DFT results

r²SCAN predicts that Ti4P3 (411) [I-43d] has a surface energy of 1.66 J m-2. r²SCAN gives ScBC (11-24) [P63/mmc] a surface energy of 1.98 J m-2. r2SCAN+rVV10 predicts that the (11-20) surface of CuPt-ordered Ga2SbAs [R3m] has a surface energy of 0.68 J m-2. r²SCAN gives GdKO2 (10-14) [R-3m] a surface energy of 0.63 J m-2. r2SCAN+rVV10 gives AlSr3LiAs2Se2 (112) [P2/m] a surface energy of 0.53 J m-2. r²SCAN gives Sn5Ni6Zr5 (103) [I-4m2] (nonmagnetic calculation) a surface energy of 1.92 J m-2. r²SCAN predicts that the (201) surface of Ca2Zr3O8 [P-1] (remark: perhaps lowered by a distortion) has a surface energy of 0.99 J m-2. r²SCAN predicts that ThCaSi2 (11-1) [C2/c] has a surface energy of 0.96 J m-2. r²SCAN gives Au2CuZr6 (100) [Fmmm] a surface energy of 1.82 J m-2. r²SCAN gives Al3Pd2Li (01-11) [P-3m1] a surface energy of 1.30 J m-2. r2SCAN+rVV10 gives the (120) surface of CdZn3O4 [Pmn21] a surface energy of 1.25 J m-2. r2SCAN+rVV10 gives Tl2Nb4C3 (0001) [P-3m1] a surface energy of 0.83 J m-2. r²SCAN predicts that Nb24As17S10 (001) [Cm] has a surface energy of 0.05 J m-2. r²SCAN gives Al2PtLi (221) [Fm-3m] a surface energy of 1.32 J m-2. r²SCAN gives the (101) surface of MgCoGa2 [Pnma] (no spin) a surface energy of 1.34 J m-2. r²SCAN predicts that HfMgLaSrO5F (001) [P21] has a surface energy of 0.99 J m-2.